Calculated properties

CrRh (P4/mmm) by r²SCAN+rVV10 => heat of formation 0.1 eV atom⁻¹
RbZnP (P4/nmm) by rSCAN (remark: doubtful: it includes the strain energy of another functional's geometry) => heat of formation -0.5 eV atom⁻¹
CaNiGeSi2 (I4mm) by HSE06 => heat of formation -0.4 eV atom⁻¹
InGa2Al3As6 (P3m1) by LDA => heat of formation -0.4 eV atom⁻¹
NbPtCu2 (P4/mmm) by RPA@r²SCAN => heat of formation 0.0 eV atom⁻¹
AlGa3SbAs3 (Pm) by PET-OMat-S (machine-learned potential) => heat of formation -0.3 eV atom⁻¹
CaMg2PAs (P3m1) by HSE06 => heat of formation -1.1 eV atom⁻¹
MnCrB2 (Amm2) by PBEsol => heat of formation -0.5 eV atom⁻¹
Mg4HfAg (P4/mmm) by TM => heat of formation 0.0 eV atom⁻¹
BaY2O2 (I4/mmm) by BLYP => heat of formation -2.4 eV atom⁻¹
NaTaOCl4 (C2) by PBEsol (remark: doubtful: it includes the strain energy of another functional's geometry) => heat of formation -1.9 eV atom⁻¹
TiSiO4 (I-4m2) by r2SCAN => heat of formation -3.1 eV atom⁻¹
Cu2CdSiS2Te2 (Fmm2) by r2SCAN => heat of formation -0.4 eV atom⁻¹
Pb3SiO8 (R-3) by r2SCAN => heat of formation -1.3 eV atom⁻¹
CsMgTlF4 (I4mm) by PBEsol => heat of formation -2.8 eV atom⁻¹
Y2SiS (I4_1/amd) by PBEsol => heat of formation -1.5 eV atom⁻¹